Simulation summary

Pt(001)/P4mm-BaTiO₃(001)/Pt(001) junction in short circuit, 9 cation planes thick, ending in BaO, fcc Pt strained to fit the film, abrupt single-domain model, planes counted from the interface that the polarization points away from by r2SCAN+rVV10 (remark: not checked against measurements) => out-of-plane polar cation-anion offset in cation plane 7 0.17 Å, out-of-plane polar cation-anion offset in cation plane 8 0.16 Å, out-of-plane polar cation-anion offset in cation plane 9 0.20 Å
short-circuited capacitor of tetragonal P4mm BaTiO₃(001) with TiN(001) electrodes, 17 cation planes thick, ending in BaO, rock-salt TiN strained to fit the film, abrupt single-domain model, planes counted from the interface that the polarization points away from by r2SCAN+rVV10 (remark: not checked against measurements; the electrode is strained by up to 6.1%) => out-of-plane polar cation-anion offset in cation plane 7 0.15 Å, out-of-plane polar cation-anion offset in cation plane 8 0.16 Å, out-of-plane polar cation-anion offset in cation plane 9 0.14 Å, out-of-plane polar cation-anion offset in cation plane 10 0.15 Å, out-of-plane polar cation-anion offset in cation plane 11 0.12 Å, out-of-plane polar cation-anion offset in cation plane 12 0.14 Å
Rh(001)/P4mm-PbTiO₃(001)/Rh(001) junction in short circuit, 17 cation planes thick, ending in PbO, fcc Rh strained to fit the film, abrupt single-domain model, planes counted from the interface that the polarization points away from by r2SCAN+rVV10 (remark: not checked against measurements) => out-of-plane polar cation-anion offset in cation plane 7 0.47 Å, out-of-plane polar cation-anion offset in cation plane 8 0.34 Å, out-of-plane polar cation-anion offset in cation plane 9 0.47 Å, out-of-plane polar cation-anion offset in cation plane 10 0.34 Å, out-of-plane polar cation-anion offset in cation plane 11 0.47 Å, out-of-plane polar cation-anion offset in cation plane 12 0.34 Å
short-circuited TiN(111)/wz-Al₀.₆₇Sc₀.₃₃N(0001)/TiN(111) heterostructure with each electrode terminated by its Ti plane, 8 cation planes thick, ordered alloy with zigzag chains of the rarer cation, at -1% biaxial strain, rock-salt TiN strained to fit the film, abrupt single-domain model, planes counted from the interface that the polarization points away from by r2SCAN+rVV10 (remark: not checked against measurements; the electrode is strained by up to 6.5%) => out-of-plane polar cation-anion offset in cation plane 7 0.56 Å, out-of-plane polar cation-anion offset in cation plane 8 0.60 Å
wurtzite Al₀.₆₇Sc₀.₃₃N(0001) capacitor with short-circuited Al(111) electrodes, 8 cation planes thick, ordered alloy with zigzag chains of the rarer cation, fcc Al strained to fit the film, abrupt single-domain model, with 1/3 O added for each outermost cation at its top interface, polarized away from the top interface, planes counted from the interface that the polarization points away from by r2SCAN+rVV10 (remark: not checked against measurements; an electrode reconstructed) => out-of-plane polar cation-anion offset in cation plane 7 0.46 Å, out-of-plane polar cation-anion offset in cation plane 8 0.51 Å
a shorted capacitor of wurtzite Al0.67Sc0.33N (0001) between Zr-ended ZrB2(0001) electrodes, 8 cation planes thick, ordered alloy with zigzag chains of the rarer cation, AlB2-type ZrB2 strained to fit the film, abrupt single-domain model, planes counted from the interface that the polarization points away from by r2SCAN+rVV10 (remark: not checked against measurements) => out-of-plane polar cation-anion offset in cation plane 7 0.54 Å, out-of-plane polar cation-anion offset in cation plane 8 0.51 Å
short-circuited CoSi₂(111)/wz-GaN(0001)/CoSi₂(111) heterostructure with each electrode terminated by its Si plane, 8 cation planes thick, fluorite-type CoSi2 strained to fit the film, abrupt single-domain model, planes counted from the interface that the polarization points away from by r2SCAN+rVV10 (remark: not checked against measurements; an electrode reconstructed) => out-of-plane polar cation-anion offset in cation plane 7 0.65 Å, out-of-plane polar cation-anion offset in cation plane 8 0.69 Å
t-BaTiO₃(001) (space group P4mm) between Ir-terminated IrAl(001) electrodes in short circuit, 17 cation layers, BaO-terminated, CsCl-type IrAl strained to match the film, abrupt interfaces, single domain, layers numbered from the interface the polarization points away from by r2SCAN+rVV10 (remark: not checked against measurements; the electrode is strained by up to 6.2%) => out-of-plane polar cation-anion offset in cation plane 7 0.17 Å, out-of-plane polar cation-anion offset in cation plane 8 0.17 Å, out-of-plane polar cation-anion offset in cation plane 9 0.17 Å, out-of-plane polar cation-anion offset in cation plane 10 0.17 Å, out-of-plane polar cation-anion offset in cation plane 11 0.17 Å, out-of-plane polar cation-anion offset in cation plane 12 0.17 Å
wurtzite AlN(0001) capacitor with short-circuited Ir(001) electrodes, 8 cation layers thick, fcc Ir strained to match the film, abrupt interfaces, single domain, layers numbered along the polarization direction by r2SCAN+rVV10 (remark: not checked against measurements) => out-of-plane polar cation-anion offset in cation plane 7 0.60 Å, out-of-plane polar cation-anion offset in cation plane 8 0.63 Å
PbZr₀.₅Ti₀.₅O₃(001) thin-film capacitor (polar tetragonal P4mm phase) with O-terminated RuO₂(101) electrodes at zero bias (short circuit), 11 cation planes thick, ending in PbO, ordered alloy, rutile RuO2 strained to fit the film, single domain, planes counted from the interface that the polarization points away from by r2SCAN+rVV10 (remark: not checked against measurements; the electrode is strained by up to 5.5%; an interface reacted) => out-of-plane polar cation-anion offset in cation plane 7 0.41 Å, out-of-plane polar cation-anion offset in cation plane 8 0.31 Å, out-of-plane polar cation-anion offset in cation plane 9 0.41 Å, out-of-plane polar cation-anion offset in cation plane 10 0.30 Å, out-of-plane polar cation-anion offset in cation plane 11 0.69 Å
short-circuited TiC(111)/wz-GaN(0001)/TiC(111) heterostructure with each electrode terminated by its C plane, 8 cation planes thick, rock-salt TiC strained to fit the film, single domain, planes counted from the interface that the polarization points away from by r2SCAN+rVV10 (remark: not checked against measurements; an interface reacted) => out-of-plane polar cation-anion offset in cation plane 7 0.69 Å, out-of-plane polar cation-anion offset in cation plane 8 -2.44 Å
a shorted capacitor of tetragonal (P4mm) PbTiO3 (001) between Co-ended CoAl(001) electrodes, 17 cation planes thick, ending in TiO2, CsCl-type CoAl strained to fit the film, abrupt single-domain model, planes counted from the interface that the polarization points away from by r2SCAN+rVV10 (remark: not checked against measurements) => out-of-plane polar cation-anion offset in cation plane 7 0.27 Å, out-of-plane polar cation-anion offset in cation plane 8 0.35 Å, out-of-plane polar cation-anion offset in cation plane 9 0.27 Å, out-of-plane polar cation-anion offset in cation plane 10 0.35 Å, out-of-plane polar cation-anion offset in cation plane 11 0.27 Å, out-of-plane polar cation-anion offset in cation plane 12 0.35 Å
short-circuited Mo(110)/Hf₀.₅Zr₀.₅O₂(001)/Mo(110) capacitor with a polar Pca2_1 film, 8 cation planes thick, ordered alloy, bcc Mo strained to fit the film, abrupt single-domain model, polarization counted from cubic fluorite, with 1/2 O added for each outermost cation at its top interface, polarized away from the top interface, planes counted from the interface that the polarization points away from by r2SCAN+rVV10 (remark: not checked against measurements) => out-of-plane polar cation-anion offset in cation plane 7 0.29 Å
short-circuited TaC(111)/wz-AlN(0001)/TaC(111) heterostructure with each electrode terminated by its Ta plane, tFE = 8 cation layers, B1-TaC strained to the FE lattice, abrupt monodomain model, layer 1 at the interface P points away from by r2SCAN+rVV10 (remark: not checked against measurements) => out-of-plane polar cation-anion offset in cation plane 7 0.57 Å, out-of-plane polar cation-anion offset in cation plane 8 0.61 Å
a shorted capacitor of tetragonal (P4mm) BaTiO3 (001) between Rh-ended RhAl(001) electrodes, 16 cation planes thick, ending in TiO2 below and BaO above, CsCl-type RhAl strained to fit the film, abrupt single-domain model, polarized toward the top interface, planes counted from the interface that the polarization points away from by r2SCAN+rVV10 (remark: not checked against measurements; the electrode is strained by up to 5.7%) => out-of-plane polar cation-anion offset in cation plane 7 0.15 Å, out-of-plane polar cation-anion offset in cation plane 8 0.13 Å, out-of-plane polar cation-anion offset in cation plane 9 0.15 Å, out-of-plane polar cation-anion offset in cation plane 10 0.13 Å, out-of-plane polar cation-anion offset in cation plane 11 0.15 Å, out-of-plane polar cation-anion offset in cation plane 12 0.13 Å
wurtzite Al₀.₇₅Sc₀.₂₅N(0001) capacitor with short-circuited Cr(111) electrodes, 8 cation planes thick, ordered alloy with zigzag chains of the rarer cation, bcc Cr strained to fit the film, abrupt single-domain model, planes counted from the interface that the polarization points away from by r2SCAN+rVV10 (remark: not checked against measurements; the electrode is strained by up to 7.1%; an electrode reconstructed) => out-of-plane polar cation-anion offset in cation plane 7 0.57 Å, out-of-plane polar cation-anion offset in cation plane 8 0.60 Å